Q: What does rev-vdW-DF2 give for Mo_Zr in free-standing monolayer 1T-ZrSe₂ (remark: a lower bound, as the guest's own compounds aren't counted; not checked against measurements)?
A: The formation energy of the neutral defect, Zr-rich, relative to body-centred cubic Mo is 3.64 eV and the formation energy of the neutral defect, Se-rich, relative to body-centred cubic Mo is -0.25 eV.

Task: estimate the HSE result for Fe on W's site beside an adatom of H in free-standing monolayer 2H-WS2 (remark: a hybrid suits the metal reservoir poorly; not checked against measurements).
Answer: formation energy when neutral (from bcc Fe, H2 gas and bcc W) 3.71 eV

Q: What does HSE give for substrate-free 1L 1T-SnS₂ containing an intralayer Co interstitial (remark: the same atoms are lower as another defect; a hybrid suits the metal reservoir poorly; not checked against measurements)?
A: The formation enthalpy of the neutral defect relative to hcp Co is 1.24 eV.

Task: estimate the r2SCAN+rVV10 result for a vacancy of S beside a vacancy of S in the same plane in free-standing monolayer 2H-MoS2 (remark: not checked against measurements).
Answer: charge-neutral formation energy, α-S reference 5.86 eV, E^f(q = 0) at the Mo-rich limit 3.09 eV and E^f(q = 0) at the S-rich limit 5.86 eV

Q: What does HSE give for substitutional Ta at the W site in a freestanding 2H-WSe₂ monolayer under a tensile biaxial strain of 2% (remark: a lower bound, as the guest's own compounds aren't counted; not checked against measurements)?
A: The formation energy of the neutral defect, W-rich, relative to body-centred cubic Ta is -0.87 eV and the formation energy of the neutral defect, Se-rich, relative to body-centred cubic Ta is -2.77 eV.

Q: What does HSE give for Mo-substitutional Ge in freestanding ML 2H-MoSe₂ (remark: a lower bound, as the guest's own compounds aren't counted; not checked against measurements)?
A: The formation energy at q = 0 under molybdenum-rich conditions with diamond-cubic germanium as the Ge source is 4.80 eV and the formation energy at q = 0 under selenium-rich conditions with diamond-cubic germanium as the Ge source is 2.49 eV.

Task: estimate the HSE result for Nb on Zr's site in free-standing monolayer 1T-ZrS2 (remark: not checked against measurements).
Answer: formation energy when neutral (from bcc Nb and hcp Zr) 2.34 eV

Q: What does HSE give for vanadium on Pt's site in free-standing monolayer 1T-PtSe2 (remark: a hybrid suits the metal reservoir poorly; a lower bound, as the guest's own compounds aren't counted; not checked against measurements)?
A: The formation energy of the neutral defect, Pt-rich, relative to body-centred cubic V is -0.73 eV and the formation energy of the neutral defect, Se-rich, relative to body-centred cubic V is -2.28 eV.

Q: What does HSE give for Si_Ga in free-standing monolayer GaSe (remark: not checked against measurements)?
A: The formation energy when neutral (from diamond-structure Si and solid Ga) is 2.21 eV.

Q: What does rev-vdW-DF2 give for vanadium on Mo's site beside a vacancy of Te in free-standing monolayer 2H-MoTe2 (remark: not checked against measurements)?
A: The formation energy when neutral (from bcc V, bcc Mo and solid Te) is 2.81 eV.

Task: estimate the rev-vdW-DF2 result for h-BN (monolayer, free-standing), defect: As_B (remark: depends on the cell's size; not checked against measurements).
Answer: neutral defect formation energy (solid arsenic and α-boron references) 3.98 eV

Q: What does HSE give for O_Sn in free-standing monolayer SnO (remark: the same atoms are lower as another defect; depends on the cell's size; not checked against measurements)?
A: The zero-charge formation energy from gaseous O₂ and α-Sn is 3.37 eV, the E^f(q = 0) at the Sn-rich limit is 5.72 eV and the E^f(q = 0) at the O-rich limit is 1.02 eV.